Calculated properties

phonons alone in r2SCAN, at 300 K run on trigonal ScTi2N3 (space group No. 164), spin-orbit: if heavy finished: phonon-limited electrical resistivity at 300 K = 27.33 micro-ohm cm, electron mean free path λ at 300 K (r2SCAN, with any SOC correction) = 4.8 nm